Calculated properties

the reaction AlCpI* → Al(Cp)* + I* on Al/Cu-terminated η2-CuAl(001) (axes b < c < a); harmonic transition-state theory on RPBE//rev-vdW-DF2; log10 of the backward rate constant in s⁻¹ (300 °C, per site at unit coverages) 4.3
Al3Zr (I4/mmm), free-standing 1.27 nm thick (110) film, D023 structure, 9 atomic layers, both faces Al-terminated; PBEsol on rescaled r²SCAN geometries (remark: this method missed its lab check on elements' work functions); work function 4.14 eV
amorphous In-Zn mixed oxide with a molar In-to-Zn ratio of 5:1, In atom (neighbours O at 2.06, 2.10, 2.12, 2.14 and 2.32 Å; nearest metal In at 3.16 Å; 2.47 Å from the defect) at an O vacancy (charge +2; the missing O was bonded to 3 In; nearest metals In at 2.3 Å, In at 2.5 Å, In at 2.8 Å, In at 3.2 Å and In at 3.2 Å); HSE06 ΔSCF on r²SCAN geometries (remark: not checked against measurements; a learned potential made the glass; without the cell's charged background, about 0.2 eV higher per unit of positive charge); core-level In 3d binding-energy shift (relative to its element's mean in the defect-free film) 0.66 eV
Y/W co-substituted Pca2₁ ZrO₂ (Y on 6.25% of cation sites, W on 3.12% of cation sites), fully relaxed, one Zr₂₉Y₂WO₆₄ special quasirandom structure (SQS), single-domain, x_1 along the long axis and x_3 along P, with P referenced to fluorite; hybrid DFT (HSE06) (remark: not checked against measurements); elastic constant C44 86 GPa; elastic constant C55 74 GPa; elastic constant C66 114 GPa
alpha-quartz GeO2 (P3121), Fe migration by the interstitial mechanism, path: the lowest for long-range travel along one line, charge +2; DFT (r2SCAN) (remark: a rival form or path lies close; the supercell may bias an open shell's anisotropy; not checked against measurements); slope of the migration barrier with tensile biaxial strain in the (001) plane -40 meV/%; slope of the migration barrier with tensile strain under uniaxial stress along [100] (minimum over orientations) -34 meV/%; slope of the migration barrier with tensile strain under uniaxial stress along [100] (maximum over orientations) 22 meV/%
clean (100) facet of the cubic polymorph of TaN (distorted structure), C atom (bonded to N and 2 C; one of 2 alike) of intact adsorbed benzotriazole, surface coverage 0.65 nm⁻²; r²SCAN ΔSCF on r²SCAN+rVV10 geometries (remark: its lab check passed, but had no case like this; the thin slab distorts; the surface is metastable, as it has a lower form; the slab is probably too thin, so it may be 0.4 eV off); core-level C 1s binding energy (from the Fermi level, calibrated to one measured line) 285.85 eV
a shorted capacitor of wurtzite Al0.67Sc0.33N (0001) between Mo(110) electrodes, 8 cation planes thick, ordered alloy with zigzag chains of the rarer cation, bcc Mo strained to fit the film, abrupt single-domain model, polarized from bottom to top, with one N vacancy in the layer of cation plane 4 from the bottom, one per 83 Å², neutral cell; LDA on r²SCAN+rVV10 geometries (remark: not checked against measurements); vacancy formation energy (relative to N2 at 0 K, uncorrected) 4.76 eV
diamond(100)-(2×1) with F on both atoms of every dimer, one each, etch step (*C)2(*CF)CF + F(g) → (*C)(*CF)CF2 + *C• (F• breaking the C-C back bond), 1.01 nm² surface cell; HSE06-D3(BJ)//r²SCAN+rVV10 with a ωB97M-V cluster correction (remark: r2SCAN+rVV10 missed its lab check on barriers; semilocal DFT tends to lower or remove radicals' barriers); activation barrier (from the adsorbed state) 3.26 eV; transition-state energy (relative to the separated reactants) 3.24 eV; reverse barrier 1.22 eV
the reaction tmm* → CH2C(CH)CH2* + H* on Al-terminated Ni2Al3(10-11), tmm: trimethylenemethane; harmonic transition-state theory on optB88-vdW//rev-vdW-DF2 (remark: the same calculation in rev-vdW-DF2 missed its lab check on barriers); log10 of the forward rate constant in s⁻¹ (200 °C) -5.9; log10 of the forward rate constant in s⁻¹ (300 °C) -2.6; log10 of the forward rate constant in s⁻¹ (400 °C) -0.2; log10 of the backward rate constant in s⁻¹ (300 °C, per site at unit coverages) -1.4
aqueous reaction with reactants HF and SiF₃(SiH₂SiH₃) and products SiF₄ and Si₂H₆, 1 molar in pure water, molecules treated as undissociated, explicit solvent omitted; DLPNO-CCSD(T)/CBS//B3LYP-D4 plus ωB97M-V/SMD solvation (remark: checked against only a few measurements; the continuum hydrates HF too weakly); Gibbs energy of reaction at 25 °C -131.5 kJ/mol
amorphous indium gallium zinc oxide with an atomic ratio of In:Ga:Zn = 1:2:1, O atom (bonded to 2 In, 1 Ga and 1 Zn; 3.14 Å from the defect) at an O vacancy (charge +2; the missing O was bonded to 2 Ga and 1 Zn; nearest metals Zn at 2.1 Å, Ga at 2.3 Å, Ga at 2.9 Å, Ga at 3.0 Å and Zn at 3.7 Å); LAK on r²SCAN geometries (remark: such values missed their lab check; a learned potential made the glass); quadrupole coupling C_Q of ¹⁷O 1.96 MHz
OH-terminated amorphous SiO₂ (4.1 OH nm⁻²), band of the N-C stretch of CH3 bonded to N (mixed with the N-C stretch of CH2 bonded to C and N; the higher in wavenumber of 2 such; one mode per cell) at the reacting site before the step (O)2Hf(NEtMe)2* + H2O → (O)2Hf(NEtMe)(OH)* + HNEtMe (earlier: Hf(NEtMe)4 binds at O-H and loses NEtMe as HNEtMe, then the grafted group loses NEtMe as HNEtMe to another O-H), cell area 1.5 nm²; DFT (PBEsol) (remark: such values missed their lab check in r2SCAN+rVV10; one small patch, and a learned potential made the glass); harmonic wavenumber 1163 cm-1